Crystal	Case	Method	Remark	Result
thermal ALD of NiSi on Ni/Si-terminated NiSi(111) from Ni(EtCp)2, then Si3H8	doses: 10 Pa for 2 s then 100 Pa for 10 s, with 5 s purges	a mean-field microkinetic model on optB88-vdW//rev-vdW-DF2 (worse than guessing on published processes)	this model missed its lab check; growth from the precursor alone may be false; the model has no sink for the precursor's carbon, so any that stays limits growth; self-limited growth, off the film's composition	net Ni growth per cycle (100 °C) 0.15 atoms/nm²; net Si growth per cycle (100 °C) 0.31 atoms/nm²
reaction Al(CH3CH(CH2)CH3)Cl2* → AlCl2* + CH3CH(CH2)CH3* on Al/Cu-terminated η2-CuAl(001) (axes b < c < a)	-	RPBE//rev-vdW-DF2	-	activation barrier from the adsorbed reactant 0.69 eV; energy of the transition state relative to the gas-phase reactant -0.44 eV
tetragonal P4mm PbZr0.5Ti0.5O3(001) ferroelectric capacitor with Ag(001) electrodes under short-circuit boundary conditions	16 cation planes thick, ending in (Zr,Ti)O2 below and PbO above, ordered alloy, fcc Ag strained to fit the film, single domain, polarized toward the top interface	r2SCAN+rVV10	not checked against measurements	out-of-plane zero-field polarization of the structure in the film's middle 79.7 μC/cm²; out-of-plane strain in the film's middle (relative to the bulk at the same in-plane lattice) -0.4 %; mean out-of-plane polar cation-anion offset in the bulk 0.42 Å
reactant complex of the gas-phase protolysis Ir(Me-amd)(CO)2 + CH3OH → Ir(CH3O)(CO)2 + HMe-amd	singlet; HMe-amd: N,N'-dimethylacetamidine, Me-amd: N,N'-dimethylacetamidinate	PW6B95-D3(BJ)//ωB97X-D3(BJ)	not checked against measurements	enthalpy at 298 K relative to the separated reactants -23.9 kJ/mol